Calculated properties

- C3 Ge3 Pb2 Si4 [#8]: DFT (PBEsol) average bond length from Pb to its 2 closest atoms 2.772 Å